crystal; space group; system; theory; remark; DOS within ~0.4 eV of E_F [states/eV per atom]
tetragonal Pd4CaSr2Sb3; P-4m2, No. 115; -; r²SCAN+SOC; -; 0.425
trigonal GaRhMg; P31m, No. 157; neutral Ga monovacancy, 27-atom cell; r²SCAN+rVV10; -; 0.390
Hf8C2N3; C2/m; neutral C vacancy, 26-atom cell; optPBE-vdW; -; 0.490
HfTiAsP; P63mc; Te substituting for P, 1 in 8; HISS; -; 0.267
Mo3Al8; C2/m; -; r2SCAN; -; 0.168
orthorhombic Ag5Pd; Cmmm, No. 65; Pd-site Au, 1 in 6; optB88-vdW; doubtful; 0.279
triclinic Ti5HfN4; P-1, No. 2; N-site O (next to 1 Hf and 5 Ti), 1 in 12; HSE06; -; 0.383
La3Zn8In3; C2/m; -; HSE06; -; 0.407